Relaxed structures from a DFT study of these cases:
- an As dangling bond (backed by one As, one Ga and one In) with added OH near the interface of Al2O3 on As-terminated In0.5Ga0.5As(001)
- an As dangling bond (backed by one As, one Ga and one In) near the interface of Al2O3 on As-terminated In0.5Ga0.5As(001)

They can include metastable forms and reference structures, such as a clean host or a free molecule. Learned potentials proposed many of the starting structures, and made any amorphous part.

A periodic cell (Al58As56Ga24H4In24O82, charge -2), relaxed in r2SCAN:
248
Lattice="11.849 0 0 0 11.7451 0 -0.5169 -0.4714 31.2563" pbc="T T T"
As 0.896 0.72 0.165
As 4.087 4.739 0.235
As 7.908 2.042 0.307
As 8.082 7.715 0.28
As 9.552 9.743 0.31
As 10.596 4.841 0.43
H 5.2 5.752 0.454
As 0.578 6.556 0.501
As 3.449 9.33 0.621
In 11.762 2.735 1.528
In 5.789 8.677 1.518
Ga 2.587 11.433 1.574
In 5.688 2.92 1.672
Ga 8.606 11.556 1.742
In 11.45 8.723 1.804
Ga 2.541 5.755 1.882
Ga 8.937 5.941 1.876
As 4.051 1.291 2.998
As 10.043 1.362 3.093
As 7.333 4.401 3.13
As 4.134 7.199 3.177
As 7.201 10.137 3.226
As 1.373 4.108 3.277
As 1.311 10.093 3.255
As 10.092 7.286 3.521
Ga 8.65 2.81 4.555
Ga 2.746 8.641 4.643
In 11.561 11.613 4.639
In 5.611 11.65 4.612
Ga 2.808 2.72 4.65
In 11.677 5.639 4.747
In 5.662 5.72 4.68
Ga 8.597 8.734 4.76
As 1.386 1.288 6.118
As 7.282 1.344 6.071
As 9.983 4.221 6.146
As 4.072 10.15 6.13
As 4.127 4.196 6.159
As 1.415 7.173 6.157
As 7.24 7.214 6.172
As 10.002 10.176 6.187
Ga 8.639 -0.096 7.583
In 5.734 2.767 7.627
In 11.64 2.772 7.574
Ga 2.759 5.696 7.587
Ga 8.635 5.741 7.588
In 5.67 8.704 7.626
In 11.628 8.655 7.591
Ga 2.722 11.584 7.611
As 4.112 1.301 9.09
As 10.03 1.326 9.057
As 1.377 4.257 9.057
As 7.296 4.283 9.094
As 4.096 7.171 9.063
As 10.008 7.199 9.072
As 1.372 10.119 9.092
As 7.298 10.177 9.075
In 11.624 -0.136 10.537
Ga 2.751 2.8 10.518
Ga 8.697 2.814 10.504
In 11.596 5.699 10.52
Ga 2.735 8.614 10.527
Ga 8.659 8.704 10.538
In 5.727 -0.13 10.588
In 5.673 5.736 10.568
As 1.359 1.38 11.984
As 7.344 1.404 12.008
As 10.053 4.203 12.031
As 1.336 7.157 11.987
As 7.281 7.224 12.002
As 4.151 10.05 11.972
As 10.044 10.159 12.032
As 4.101 4.234 12.05
Ga 2.774 -0.157 13.291
Ga 8.643 5.704 13.389
Ga 8.736 -0.018 13.47
Ga 2.649 5.667 13.468
In -0.215 8.645 13.484
In -0.189 2.795 13.593
In 5.783 2.843 13.551
In 5.73 8.657 13.579
As 4.132 1.242 14.776
As 1.397 10.243 14.786
As 3.983 7.129 14.901
As 9.95 7.133 14.859
As 7.391 10.283 14.886
As 7.314 4.423 15.048
As 10.098 1.347 15.136
As 1.368 4.25 15.13
Ga 2.838 8.876 16.247
Ga 8.756 8.773 16.295
In 5.615 -0.188 16.387
Ga 2.784 2.528 16.399
Ga 8.685 2.937 16.484
In 5.502 5.747 16.537
In 11.511 5.79 16.481
In -0.115 -0.234 16.585
As 0.739 7.986 17.484
As 6.577 7.973 17.511
As 2.101 0.559 17.727
As 4.569 3.568 17.696
H 8.415 0.346 17.763
As 7.307 1.386 17.807
As 4.649 9.594 17.846
As 10.616 9.468 17.895
As 10.009 4.526 18.273
H 1.052 7.696 18.938
Al 3.065 3.975 19.433
O 9.688 -0.182 19.72
O 1.464 4.697 19.772
O 6.922 5.923 19.84
Al -0.115 3.802 19.893
Al 6.964 7.877 19.911
Al 1.603 1.084 20.019
O 0.042 2.02 19.952
Al 8.674 5.736 20.014
O 7.013 9.664 20.146
Al 7.503 1.789 20.25
O 4.626 0.368 20.334
O 8.82 7.513 20.416
Al 10.463 1.105 20.516
O 9.178 2.381 20.547
O 2.812 2.456 20.451
Al 8.427 10.702 20.485
O 3.878 5.17 20.576
Al 5.742 10.866 20.683
Al 4.498 1.966 20.828
O 6.104 2.803 20.753
Al 5.519 5.79 20.899
O 7.236 0.193 20.988
Al 2.19 5.83 21.085
O 5.5 7.564 21.079
O 1.177 -0.081 21.238
O 2.705 7.513 21.412
O 11.186 3.928 21.609
O 0.452 6.405 21.639
O 8.798 5.009 21.651
Al 9.912 8.269 21.671
O -0.227 8.911 21.785
O 9.202 9.897 21.847
Al 4.191 8.368 22.024
O 4.852 10.068 22.045
Al 9.408 3.365 22.05
O 10.552 0.772 22.281
Al 0.709 10.439 22.343
O 6.285 5.179 22.423
Al 1.154 7.896 22.366
O 4.366 2.731 22.505
Al 6.191 3.378 22.489
O 2.008 4.756 22.55
O 7.845 2.641 22.664
Al 0.212 5.023 22.689
O 2.047 9.449 22.949
Al 2.729 3.26 23.032
Al 7.984 5.947 22.98
O 9.352 7.217 23.027
Al 9.773 10.861 23.216
Al 11.429 1.751 23.47
O 1.247 2.418 23.491
Al 4.913 11.044 23.593
O 5.959 0.852 23.681
O 10.181 3.014 23.716
O 4.166 7.753 23.718
O 11.453 10.697 23.767
O 8.561 0.113 23.999
Al 7.544 1.544 24.017
O 3.634 0.576 24.124
O 1.26 7.426 24.089
O 7.146 7.116 24.238
O 6.14 3.22 24.32
O -0.385 5.249 24.38
O 6.273 10.15 24.412
Al 4.704 1.998 24.483
O 8.365 4.9 24.453
Al 2.659 8.682 24.543
O 9.097 9.532 24.486
O 3.337 3.354 24.714
Al 8.867 7.816 24.662
Al 5.45 7.234 24.807
O 3.91 10.015 24.811
Al 10.01 4.289 24.955
O -0.066 1.181 25.108
Al 7.843 10.586 25.057
Al 6.709 4.663 25.164
O 5.15 5.543 25.317
Al 0.781 6.287 25.348
Al 1.392 2.223 25.385
Al -0.192 11.109 25.516
Al 3.141 -0.259 25.653
O 7.918 1.671 25.822
O 1.549 10.736 25.756
Al 3.624 4.683 25.867
O 2.395 5.87 25.958
Al 5.44 9.898 26.01
O 9.609 7.212 26.066
O 2.529 1.284 26.343
O 4.994 1.956 26.291
O 0.904 3.555 26.341
O 5.424 8.141 26.33
O 2.41 8.426 26.288
O 10.194 -0.029 26.509
O 9.863 3.444 26.486
O 11.397 9.506 26.558
Al 9.557 1.624 26.651
O 7.187 10.332 26.658
Al 6.597 2.306 26.808
O 6.815 4.067 26.782
O 4.478 11.111 26.896
O 0.327 6.867 26.971
Al 1.282 9.614 27.192
Al 10.655 7.817 27.36
O 3.548 3.886 27.477
Al 2.178 7.023 27.487
Al 3.539 2.072 27.575
Al 10.652 10.723 28.019
Al 1.09 3.644 28.056
Al 5.262 7.631 28.062
O 3.846 6.544 28.243
O 0.538 11.198 28.194
Al 9.69 3.703 28.34
O 9.399 1.938 28.416
Al 6.726 4.752 28.404
O 6.544 6.471 28.413
Al 7.677 10.059 28.366
O 6.928 2.042 28.477
O 8.101 8.424 28.463
O 1.808 8.52 28.589
O 1.901 2.151 28.667
O 1.672 5.298 28.72
O 10.718 9.088 28.74
Al 4.765 11.228 28.669
O 11.347 4.079 28.754
O 8.416 4.828 28.824
O 10.236 6.637 28.764
O 4.72 9.156 28.805
O 9.039 11.157 28.76
O 4.475 1.341 28.919
Al 3.606 4.914 29.007
Al 8.368 6.796 29.062
O 6.523 11.212 29.079
O 2.998 11.052 29.199
Al 1.558 0.451 29.293
Al 8.039 0.827 29.259
O 5.389 4.052 29.286
Al -0.145 5.745 29.337
H 10.25 8.927 29.58
Al 3.071 9.289 29.573
Al 5.689 2.319 29.756

A periodic cell (Al58As56Ga24H4In24O82, charge -2), relaxed in r2SCAN:
248
Lattice="11.849 0 0 0 11.7451 0 -0.5169 -0.4714 31.2563" pbc="T T T"
As 1.039 0.872 0.189
As 4.092 4.716 0.212
As 9.433 9.785 0.208
As 7.886 2.078 0.274
As 8.029 7.72 0.257
As 10.572 4.843 0.397
H 5.199 5.733 0.448
As 0.569 6.549 0.495
As 3.428 9.348 0.631
In 5.752 8.671 1.528
In 11.723 2.771 1.553
Ga 2.616 11.458 1.602
In 5.687 2.897 1.658
In 11.386 8.761 1.678
Ga 8.905 5.939 1.846
Ga 8.588 11.543 1.762
Ga 2.529 5.739 1.863
As 4.051 1.303 3.028
As 10.013 1.37 3.097
As 7.311 4.4 3.12
As 4.104 7.187 3.172
As 1.258 10.091 3.203
As 7.165 10.132 3.243
As 1.355 4.122 3.288
As 10.072 7.323 3.458
Ga 8.629 2.825 4.557
Ga 2.696 8.643 4.611
In 5.59 11.647 4.638
In 11.538 11.608 4.625
Ga 2.784 2.724 4.66
In 5.643 5.716 4.674
In 11.642 5.678 4.716
Ga 8.576 8.729 4.748
As 1.358 1.283 6.115
As 7.27 1.348 6.076
As 9.967 4.245 6.135
As 4.028 10.142 6.122
As 4.106 4.199 6.163
As 1.386 7.182 6.15
As 7.221 7.211 6.167
As 9.98 10.175 6.181
Ga 8.622 -0.097 7.583
In 5.714 2.766 7.628
In 11.616 2.783 7.56
Ga 2.733 5.702 7.581
Ga 8.614 5.744 7.588
In 5.643 8.704 7.611
In 11.604 8.66 7.59
Ga 2.694 11.58 7.61
As 4.09 1.296 9.088
As 10.013 1.332 9.053
As 1.355 4.258 9.054
As 7.278 4.282 9.095
As 4.075 7.173 9.06
As 9.988 7.2 9.074
As 1.348 10.117 9.097
As 7.275 10.173 9.069
In 11.603 -0.132 10.536
Ga 2.731 2.799 10.513
Ga 8.677 2.812 10.505
In 11.576 5.699 10.521
Ga 2.716 8.613 10.528
Ga 8.636 8.702 10.536
In 5.707 -0.135 10.585
In 5.652 5.735 10.563
As 1.344 1.377 11.985
As 7.325 1.399 12.01
As 4.081 4.231 12.048
As 10.035 4.2 12.035
As 1.318 7.155 11.993
As 7.261 7.219 12.003
As 4.134 10.046 11.977
As 10.026 10.159 12.03
Ga 2.756 -0.16 13.294
Ga 8.623 5.702 13.391
Ga 8.72 -0.023 13.47
In 5.761 2.839 13.548
Ga 2.633 5.662 13.471
In 11.617 8.648 13.486
In -0.203 2.79 13.593
In 5.711 8.648 13.582
As 4.114 1.236 14.783
As 1.385 10.241 14.797
As 3.969 7.116 14.913
As 9.934 7.131 14.86
As 7.378 10.274 14.886
As 10.09 1.337 15.137
As 1.357 4.24 15.136
As 7.296 4.413 15.05
Ga 8.745 8.771 16.299
Ga 2.823 8.865 16.254
In 5.604 -0.197 16.384
Ga 2.766 2.514 16.409
Ga 8.674 2.924 16.475
In 11.497 5.783 16.474
In -0.123 -0.238 16.601
In 5.491 5.731 16.55
As 0.723 7.977 17.488
As 6.559 7.971 17.509
As 4.556 3.538 17.715
H 8.414 0.325 17.754
As 2.092 0.557 17.763
As 7.308 1.365 17.8
As 10.604 9.46 17.905
As 4.636 9.592 17.853
As 9.992 4.508 18.255
H 1.039 7.682 18.941
Al 3.037 3.965 19.432
O 9.661 -0.214 19.751
O 1.437 4.687 19.753
O 6.903 5.917 19.823
Al -0.139 3.778 19.875
Al 6.945 7.868 19.905
O 0.026 1.994 19.966
Al 8.655 5.724 19.987
Al 1.592 1.072 20.064
Al 7.5 1.767 20.239
O 6.987 9.649 20.163
O 4.594 0.368 20.313
O 8.803 7.504 20.395
Al 10.449 1.073 20.533
O 9.172 2.354 20.546
O 2.789 2.475 20.524
O 3.854 5.18 20.549
Al 8.393 10.688 20.524
O 6.113 2.8 20.732
Al 5.701 10.855 20.666
Al 4.506 1.972 20.792
Al 5.501 5.776 20.881
O 7.195 0.182 20.99
Al 2.166 5.855 21.046
O 5.483 7.548 21.078
O 1.162 -0.091 21.282
O 2.674 7.536 21.39
O 11.169 3.92 21.588
O 8.765 4.976 21.613
O 0.427 6.413 21.606
Al 9.884 8.258 21.663
O -0.27 8.921 21.835
O 9.167 9.88 21.888
Al 9.385 3.348 22.044
Al 4.17 8.354 22.012
O 4.801 10.062 22.028
O 10.548 0.754 22.301
O 6.265 5.154 22.401
Al 1.124 7.891 22.371
Al 0.676 10.444 22.401
O 4.396 2.706 22.494
Al 6.197 3.351 22.48
O 2.022 4.789 22.513
Al 0.215 5.015 22.649
O 7.832 2.588 22.662
Al 2.741 3.262 22.906
Al 7.956 5.912 22.939
O 9.318 7.18 22.986
O 1.998 9.434 22.987
Al 9.765 10.824 23.267
Al 11.442 1.808 23.418
O 1.254 2.458 23.371
Al 4.863 11.012 23.593
O 5.939 0.803 23.716
O 10.16 3.017 23.697
O 4.138 7.74 23.703
O 11.434 10.721 23.854
O 8.518 0.044 24.023
Al 7.532 1.503 24.034
O 3.593 0.548 24.119
O 1.252 7.367 24.078
O 7.125 7.076 24.226
O 6.129 3.196 24.315
O -0.367 5.2 24.335
O 8.348 4.864 24.4
O 6.209 10.072 24.387
Al 4.686 1.963 24.466
O 9.082 9.454 24.529
Al 8.85 7.732 24.63
Al 2.617 8.635 24.554
O 3.275 3.319 24.668
Al 5.424 7.213 24.782
O 3.846 9.994 24.825
Al 10.001 4.301 24.946
Al 7.782 10.492 25.025
O 0.02 1.316 25.059
Al 6.71 4.652 25.133
Al 1.511 2.341 25.289
O 5.145 5.513 25.271
Al 0.823 6.176 25.322
Al -0.146 -0.379 25.533
Al 3.071 -0.288 25.662
O 7.93 1.68 25.826
Al 3.639 4.652 25.836
O 1.453 10.684 25.798
O 2.469 5.891 25.921
O 9.651 6.97 25.93
Al 5.38 9.876 26.004
O 2.516 1.291 26.312
O 4.992 1.972 26.27
O 0.983 3.645 26.286
O 5.369 8.116 26.304
O 2.332 8.422 26.3
O 10.302 0.015 26.549
O 9.887 3.441 26.479
O 7.132 10.276 26.631
Al 9.555 1.619 26.7
Al 6.599 2.34 26.789
O 6.834 4.108 26.773
O 0.332 6.75 26.923
O 4.442 11.112 26.889
O 11.248 9.307 27.059
Al 10.609 7.636 27.244
Al 1.214 9.576 27.282
Al 3.549 2.065 27.549
O 3.579 3.88 27.453
Al 2.185 6.993 27.474
Al 1.118 3.678 28.013
Al 5.234 7.635 28.037
O 0.626 11.25 28.147
O 3.878 6.522 28.222
O 8.496 8.466 28.243
Al 9.72 3.736 28.334
Al 7.758 10.037 28.298
Al 10.736 10.657 28.274
O 6.925 2.029 28.444
O 9.395 1.985 28.45
Al 6.783 4.875 28.37
O 6.627 6.612 28.385
O 1.922 2.183 28.628
O 1.841 8.467 28.619
O -0.468 4.138 28.716
O 1.72 5.321 28.697
Al 4.789 11.233 28.661
O 9.035 11.202 28.675
O 8.489 4.946 28.757
O 10.362 6.764 28.8
O 4.729 9.153 28.79
O 4.494 1.363 28.904
Al 3.655 4.904 28.989
O 6.555 11.162 29.04
Al 8.482 6.898 29.069
Al 8.011 0.813 29.246
O 5.455 4.126 29.246
O 3.041 11.058 29.229
Al 1.617 0.483 29.275
Al -0.057 5.79 29.33
Al 3.086 9.289 29.585
Al 5.711 2.374 29.726
O 11.033 9.651 29.683
H -0.438 10.153 30.418

A periodic cell (Al58As56Ga24H4In24O82, charge -1, net moment 1 μB), relaxed in r2SCAN:
248
Lattice="11.849 0 0 0 11.7451 0 -0.5169 -0.4714 31.2563" pbc="T T T"
As 1.094 0.893 0.234
As 4.113 4.723 0.2
As 8.108 7.744 0.236
As 7.907 2.109 0.257
As 10.631 4.858 0.389
H 5.221 5.749 0.399
As 9.578 9.777 0.375
As 0.637 6.547 0.477
As 3.468 9.361 0.633
In 5.804 8.703 1.506
In 11.787 2.806 1.572
Ga 2.694 11.484 1.612
Ga 8.554 0.001 1.687
In 5.706 2.961 1.675
Ga 8.981 5.957 1.843
In 11.564 8.702 1.775
Ga 2.592 5.751 1.875
As 4.121 1.322 3.033
As 10.078 1.399 3.09
As 7.371 4.433 3.113
As 4.176 7.207 3.163
As 1.359 10.13 3.243
As 7.277 10.169 3.162
As 1.42 4.145 3.299
As 10.131 7.318 3.48
Ga 8.685 2.85 4.558
Ga 2.785 8.659 4.632
In 11.591 11.628 4.635
In 5.689 11.667 4.616
Ga 2.846 2.74 4.672
In 5.702 5.74 4.682
In 11.712 5.684 4.749
Ga 8.651 8.765 4.743
As 1.414 1.304 6.115
As 7.333 1.372 6.073
As 10.022 4.255 6.14
As 4.122 10.165 6.11
As 4.166 4.219 6.163
As 1.453 7.206 6.156
As 7.282 7.247 6.152
As 10.038 10.198 6.186
Ga 8.675 -0.076 7.593
In 5.765 2.78 7.633
In 11.668 2.794 7.577
Ga 2.788 5.716 7.591
Ga 8.667 5.767 7.586
In 5.705 8.718 7.626
In 11.662 8.674 7.6
Ga 2.762 11.597 7.602
As 4.141 1.31 9.089
As 10.062 1.346 9.061
As 1.404 4.277 9.058
As 7.328 4.301 9.088
As 4.128 7.188 9.061
As 10.039 7.216 9.073
As 1.409 10.137 9.088
As 7.328 10.193 9.075
In 11.653 -0.124 10.538
Ga 2.774 2.811 10.516
Ga 8.719 2.829 10.51
In 11.618 5.712 10.532
Ga 2.763 8.626 10.531
Ga 8.685 8.716 10.542
In 5.75 -0.124 10.596
In 5.698 5.744 10.568
As 1.383 1.39 11.984
As 7.364 1.415 12.013
As 4.119 4.244 12.048
As 10.072 4.215 12.041
As 1.359 7.173 11.995
As 7.302 7.233 12.001
As 4.174 10.056 11.983
As 10.072 10.171 12.032
Ga 2.788 -0.152 13.296
Ga 8.652 5.714 13.398
Ga 8.757 -0.014 13.472
Ga 2.667 5.673 13.474
In -0.196 8.658 13.498
In -0.172 2.796 13.597
In 5.788 2.846 13.553
In 5.746 8.648 13.589
As 4.135 1.246 14.787
As 1.421 10.254 14.806
As 4.002 7.117 14.921
As 9.965 7.141 14.866
As 7.41 10.278 14.883
As 10.121 1.344 15.14
As 1.385 4.249 15.137
As 7.316 4.422 15.053
Ga 8.776 8.781 16.307
Ga 2.847 8.864 16.26
In 5.628 -0.197 16.373
Ga 2.781 2.52 16.414
Ga 8.694 2.932 16.471
In 11.519 5.784 16.481
In -0.094 -0.231 16.61
In 5.511 5.725 16.57
As 0.751 7.977 17.491
As 6.582 7.973 17.508
H 8.427 0.328 17.741
As 4.558 3.526 17.746
As 2.113 0.576 17.787
As 7.32 1.366 17.779
As 10.636 9.465 17.917
As 4.662 9.6 17.854
As 9.986 4.507 18.243
H 1.073 7.689 18.944
Al 3.012 3.955 19.442
O 9.618 -0.244 19.746
O 1.409 4.67 19.747
O 6.88 5.902 19.82
Al -0.163 3.751 19.863
Al 6.922 7.851 19.907
O 0.002 1.965 19.969
Al 8.635 5.712 19.977
Al 1.575 1.057 20.091
Al 7.474 1.751 20.215
O 6.95 9.627 20.178
O 4.542 0.362 20.305
O 8.778 7.489 20.399
Al 10.415 1.044 20.517
O 9.147 2.332 20.528
Al 8.347 10.672 20.531
O 2.753 2.49 20.614
O 3.825 5.17 20.556
Al 5.646 10.835 20.635
O 6.1 2.798 20.714
Al 4.498 1.969 20.776
Al 5.479 5.755 20.879
O 7.143 0.171 20.965
Al 2.131 5.848 21.041
O 5.456 7.526 21.078
O 1.146 -0.113 21.301
O 2.637 7.528 21.398
O 11.14 3.896 21.573
O 8.743 4.959 21.602
O 0.391 6.401 21.596
Al 9.851 8.247 21.666
O -0.307 8.906 21.856
O 9.129 9.867 21.894
Al 9.354 3.326 22.022
Al 4.144 8.331 22.006
O 4.746 10.046 22.01
O 10.513 0.719 22.286
O 6.247 5.136 22.401
Al 1.084 7.866 22.389
Al 0.642 10.423 22.412
O 4.406 2.675 22.495
Al 6.186 3.334 22.468
O 1.986 4.768 22.498
O 7.806 2.557 22.648
Al 0.182 4.997 22.629
Al 2.712 3.215 22.8
Al 7.939 5.896 22.929
O 9.293 7.165 22.991
O 1.94 9.404 23.027
O 1.23 2.427 23.325
Al 9.731 10.818 23.264
Al 11.416 1.791 23.381
Al 4.812 10.987 23.578
O 5.905 0.765 23.735
O 10.124 2.984 23.669
O 4.109 7.723 23.703
O 11.402 10.727 23.866
O 8.477 0.027 24.023
Al 7.492 1.49 24.033
O 3.548 0.527 24.102
O 1.236 7.298 24.085
O 7.1 7.05 24.228
O 6.124 3.164 24.312
O 11.444 5.166 24.316
Al 4.648 1.946 24.438
O 8.333 4.844 24.386
O 6.148 10.021 24.366
O 9.04 9.441 24.536
O 3.234 3.306 24.619
Al 8.814 7.719 24.631
Al 2.585 8.582 24.56
Al 5.4 7.192 24.774
O 3.783 9.977 24.829
Al 9.974 4.257 24.915
O -0.017 1.355 25.045
Al 7.716 10.467 24.996
Al 6.695 4.637 25.112
Al 1.501 2.373 25.231
O 5.129 5.486 25.251
Al 0.832 6.068 25.318
Al -0.173 -0.331 25.513
Al 3.018 -0.292 25.652
O 7.902 1.657 25.831
Al 3.623 4.626 25.801
O 2.496 5.905 25.921
O 1.387 10.718 25.879
O 9.587 6.974 25.959
Al 5.313 9.859 25.989
O 0.981 3.703 26.229
O 2.47 1.306 26.276
O 4.951 1.972 26.254
O 5.329 8.096 26.297
O 2.266 8.433 26.311
O 9.869 3.418 26.459
O 10.312 0.009 26.579
O 7.061 10.278 26.609
Al 9.527 1.6 26.695
Al 6.562 2.335 26.768
O 6.821 4.099 26.756
O 0.323 6.685 26.907
O 4.391 11.115 26.875
Al 10.631 7.569 27.217
O 11.197 9.252 27.184
Al 1.16 9.575 27.322
O 3.541 3.87 27.434
Al 3.505 2.057 27.519
Al 2.171 6.992 27.463
Al 1.097 3.679 27.972
Al 5.221 7.625 28.032
O 3.854 6.527 28.232
Al 9.696 3.734 28.3
Al 7.651 10.069 28.279
Al 10.647 10.632 28.318
O 0.549 11.163 28.288
O 6.873 2.045 28.437
O 9.355 1.99 28.442
Al 6.765 4.855 28.353
O 6.604 6.589 28.388
O 8.368 8.512 28.372
O 1.861 2.163 28.59
O 1.798 8.445 28.643
Al 4.735 11.241 28.642
O 8.949 11.215 28.638
O 11.357 4.139 28.676
O 1.704 5.3 28.692
O 8.47 4.936 28.754
O 10.336 6.774 28.797
O 4.706 9.149 28.769
O 4.432 1.366 28.893
Al 3.626 4.9 28.964
O 6.486 11.198 29.048
Al 8.444 6.896 29.058
Al 7.975 0.845 29.221
O 5.423 4.123 29.226
O 3.003 11.043 29.215
Al 1.587 0.475 29.293
Al -0.077 5.778 29.313
Al 3.071 9.274 29.575
Al 5.646 2.375 29.705
O 10.75 9.777 29.902
H 11.325 10.276 30.515
